DFT results

compound & case & functional & remark & O 1s XPS binding energy shift (initial-state approximation) referenced to the mean of all O sites in the defect-free film [eV] & initial-state contribution to the O 1s binding energy shift, referenced to the same atom with no defect present [eV] \\
\hline
a-InGaZnO (In:Ga:Zn = 4:2:3) & O atom (bonded to 2 In, 1 Ga and 1 Zn; 2.62 Å from the defect) at an O vacancy holding one H (charge -1; as H on metal; the missing O was bonded to 3 In and 1 Zn; nearest metals In at 2.2 Å, In at 2.2 Å, Zn at 2.3 Å, In at 2.3 Å and Ga at 3.2 Å) & r²SCAN & not checked against measurements; a learned potential made the glass; it may ionize in a larger cell; metals trap two of the electrons, and in HSE06 such forms are almost never as stable as charge +1; without the cell's charged background, about 0.2 eV higher per unit of positive charge; with the core hole its sign may differ & 0.06 & 0.17 \\
amorphous In-Ga-Zn oxide (In:Ga:Zn = 2:1:2) & O atom (bonded to 1 In, 1 Ga and 1 Zn; 3.24 Å from the defect) at an O vacancy holding one H (charge -1; as H on metal; the missing O was bonded to 2 In, 1 Ga and 1 Zn; nearest metals Zn at 1.9 Å, In at 2.0 Å, In at 2.5 Å, Ga at 2.6 Å and Zn at 3.2 Å) & r²SCAN & not checked against measurements; a learned potential made the glass; metals trap two of the electrons, and in HSE06 such forms are almost never as stable as charge +1; without the cell's charged background, about 0.2 eV higher per unit of positive charge; with the core hole its sign may differ & 0.04 & 0.01 \\
low-density a-InGaZnO₄ (ρ = 4.75 g/cm³) & O atom (bonded to 1 In, 1 Ga and 1 Zn; 2.43 Å from the defect) at an O vacancy holding one H (charge -1; as H on metal; the missing O was bonded to 2 In, 1 Ga and 1 Zn; nearest metals Zn at 2.1 Å, Ga at 2.2 Å, In at 2.6 Å, Ga at 3.2 Å and In at 3.2 Å) & r²SCAN & not checked against measurements; a learned potential made the glass; it may ionize in a larger cell; metals trap two of the electrons, and in HSE06 such forms are almost never as stable as charge +1; includes a lasting rearrangement of the glass; without the cell's charged background, about 0.2 eV higher per unit of positive charge; with the core hole its sign may differ & -0.32 & 0.26 \\
a-InGaZnO (In:Ga:Zn = 3:1:1) & O atom (bonded to 3 In and 1 Ga; 3.72 Å from the defect) at interstitial H (charge +1; as a hydroxyl; nearest metals In at 2.4 Å, In at 2.8 Å, Zn at 2.8 Å, In at 2.8 Å and In at 2.9 Å) & r²SCAN & not checked against measurements; a learned potential made the glass; without the cell's charged background, about 0.2 eV higher per unit of positive charge; with the core hole its sign may differ & -0.20 & -0.04 \\